DFT results

Crystal, Symmetry, Case, Theory, Lowest zone-center optical phonon frequency (negative if imaginary) [cm-1]
GaInTe2, I222, -3% biaxial strain in the (001) plane, PBE, -36.16